According to LAK on r²SCAN geometries, a Zn atom (bonded to 4 O; 3.24 Å from the defect) at an O vacancy holding one H (charge +1; as H on metal; the missing O was bonded to 1 In, 1 Ga and 1 Zn; nearest metals Ga at 1.5 Å, Zn at 2.4 Å, In at 3.3 Å, Zn at 3.4 Å and Zn at 3.4 Å) in amorphous InGaZnO$_4$ with a low mass density of 5.24 g cm⁻³ (remark: such values missed their lab check; a learned potential made the glass) has a nuclear quadrupole coupling constant C_Q of ⁶⁷Zn of 28.4 MHz.